Simulation summary

Q: What does r2SCAN give for the scandium zirconium niobium nitride Sc2ZrNbN4 (P2/m, no. 10)?
A: The Fermi-level DOS projected onto Sc 3d orbitals (per eV per Sc atom) is 0.25, the Fermi-level DOS projected onto Zr 4d orbitals (per eV per Zr atom) is 0.46, the Fermi-level DOS projected onto Nb 4d orbitals (per eV per Nb atom) is 1.15 and the Fermi-level DOS projected onto N 2p orbitals (per eV per N atom) is 0.12.

Task: estimate the r²SCAN shifted to the HSE06 gap result for the neodymium nickel aluminum sulfide Nd3NiAlS7 (P6_3, no. 173).
Answer: zero-frequency electronic refractive index 2.45, ε∞ 5.99, n at 589 nm 2.57, birefringence in the long-wavelength limit 0.018, 589 nm birefringence 0.042 and Vd 14

Task: estimate the r2SCAN result for the potassium technetium oxide K2TcO4 (C2/m, no. 12).
Answer: electric field gradient (EFG) Vzz at technetium nuclei -8.26 ×10²¹ V/m², Tc quadrupolar asymmetry parameter ηQ 0.30, size of the Tc NMR quadrupolar coupling CQ 25.8 MHz and highest pure quadrupole resonance frequency of technetium 4.26 MHz

Task: estimate the r²SCAN+U shifted to the HSE06 gap result for LiPbWF8 (I-4).
Answer: direct-transition absorption onset at α = 1 × 10⁴ cm⁻¹ 4.32 eV, calculated onset–gap separation (E_onset − E_gap) 1.20 eV, direct-transition absorption onset at α = 10 × 10⁴ cm⁻¹ 5.58 eV, 589 nm absorption coefficient due to k-conserving transitions 0.00 per μm and ideal solar conversion efficiency of a 0.5 micron thick PV cell without phonon-assisted absorption 0.6 %

Task: estimate the r²SCAN+U result for the barium strontium iron oxide BaSrFe4O8 (Cmc2_1, no. 36).
Answer: net magnetization 0.00 Bohr magnetons per atom

Q: What does r2SCAN give for Ru3AlGe2 (P4/mmm)?
A: The reflectivity (450 nm) is 49 %, the reflectivity (550 nm) is 43 %, the reflectivity (633 nm) is 37 % and the reflectivity (650 nm) is 35 %.

Task: estimate the r2SCAN result for the cobalt gallium selenide CoGa2Se4 (I-4, no. 82).
Answer: effective mass of electrons 3.00 m_e

Q: What does r²SCAN+rVV10 give for the rubidium potassium cadmium chloride RbKCdCl4 (I4mm, no. 107)?
A: The calculated Eg is 3.89 eV.